Formula; Space group; System; Functional; Result; measured
In4BiP3; P-43m; -; PET-OMAD-S (machine-learned potential); volume per atom 28.1 Å³/atom; -
B1 ScN; -; +3% (110) biaxial strain, out-of-plane dimension fixed; LAK; theoretical minimum direct band gap 1.450 eV; unstrained ScN (rock-salt, Fm-3m): smallest direct gap = 2.1 eV
D022 VNi3; -; [001] axis strained uniaxially by -0.8%; MEAM (force field); lowest ω_opt(Γ) (< 0 if imaginary) 148.0 cm⁻¹; -
ScGe2NbO8; I-4m2; -; v2-sregTM; theoretical minimum direct band gap 3.544 eV; -